When the Cd_Sb defect in Bi1 Sb1 Te3 in P2/m (an ordered alloy) is calculated with r2SCAN+rVV10 with HSE06 band edges (remark: this method missed its lab check), the highest thermodynamically stable charge state is 0.00 e and the minimum stable charge q_min is -1 e. When Ge–Si bond cleavage in Ge(OH)3-SiH3 (a cluster model of SiGe) by NH2O⁻ in aqueous solution (3 further explicit waters, etchant at 1 mol/L, associative path) is calculated with LC-ωPBE-D3(BJ)/SMD//B3LYP-D4 (remark: this method missed its lab check), the G(reactant complex) − G(separated reactants) at 25 °C is -12.9 kJ/mol, the G_rel of the 1st TS (forming Ge–O bond, 25 °C, zero at separated reactants) is 0.4 kJ/mol, the Gibbs free energy at 25 °C of adduct intermediate Int1 referenced to the infinitely separated reactants is 1.9 kJ/mol, the ΔG(isolated reactants → transition state 2) for cleavage of the Ge–Si bond at 25 °C is 103.8 kJ/mol, the G(INT2) − G(separated reactants) at 25 °C (bond broken, new group on the center) is 92.4 kJ/mol and the G_rel of the 3rd TS (H transfer, T = 25 °C, zero at separated reactants) is 91.2 kJ/mol. When the Hf_Al–V_Al pair in wurtzite AlN (charge 0, spin 1, about Cs symmetry, nucleus: Al with 4 N at 1.87 to 1.89 Å, 1.87 Å from the atom with the most spin, mean of 2 alike, the higher in isotropic coupling's size of 2 such) is calculated with DD-PBE0 on HSE06 geometries (remark: the isotropic part lacks core polarization), the isotropic hyperfine parameter a for ²⁷Al is -14.8 MHz and the ²⁷Al anisotropic hyperfine constant b (A∥ = a + 2b) is 0.56 MHz. We ran r2SCAN on HSE06 geometries on Hf on Al's site next to Y on Al's site in α-Al2O3 in R-3c (charge 0, spin 1/2, about C3 symmetry, nucleus: Y with 6 O at 2.09 to 2.28 Å, part of the defect, 2.82 Å from the atom with the most spin) and found that its integrated spin magnetization in the atom's Voronoi volume is 0.169 electrons.